First-principles data

a-InGaZnO$_{4}$, Zn atom (bonded to 5 O at 2.00 to 2.29 Å), defect-free, quenched sample 6 / HSE06 on r²SCAN geometries (remark: such values missed their lab check; a learned potential made the glass) / ⁶⁷Zn quadrupolar coupling constant C_Q 9.8 MHz